Computed values

Task: estimate the PET-MAD-S 1.6 (machine-learned potential) result for ordered BeCd0.25Zn0.75Se2 in P3m1.
Answer: Hill shear modulus 34.25 GPa, isotropic Young's modulus in the Voigt–Reuss–Hill (VRH) scheme 87.18 GPa, elastic stiffness coefficient c11 107.0 GPa, elastic stiffness coefficient c12 42.17 GPa, elastic stiffness coefficient c13 32.59 GPa and elastic stiffness coefficient c33 149.7 GPa

Q: What does DFT-PBEsol give for KRb3Br3ClF4 in Amm2?
A: The Hill shear modulus is 8.16 GPa, the isotropic Young's modulus in the Voigt–Reuss–Hill (VRH) scheme is 21.70 GPa, the highest zone-center phonon frequency of the computed cell is 348.8 cm-1, the KRb3Cl4F4–KRb3Br4F4 mixing energy (Amm2 endmembers as reference) is -0.308 meV/atom, the polycrystalline Poisson's ratio ν (Hill average) is 0.330 and the polycrystalline longitudinal sound velocity is 3.011 km/s.

Task: estimate the DFT-PBEsol result for Cd3PFI2 in Pm.
Answer: Hill shear modulus 5.45 GPa, isotropic Young's modulus in the Voigt–Reuss–Hill (VRH) scheme 15.03 GPa, polycrystalline Poisson's ratio ν (Hill average) 0.380, polycrystalline longitudinal sound velocity 2.421 km/s and polycrystalline transverse sound velocity 1.065 km/s

Q: What does PET-OMAD-S (machine-learned potential) give for Hf3CN2 in P-62m?
A: The Hill shear modulus is 103.4 GPa, the isotropic Young's modulus in the Voigt–Reuss–Hill (VRH) scheme is 270.4 GPa, the elastic stiffness coefficient c11 is 429.0 GPa, the elastic stiffness coefficient c12 is 141.3 GPa, the elastic stiffness coefficient c13 is 89.57 GPa and the elastic stiffness coefficient c33 is 623.7 GPa.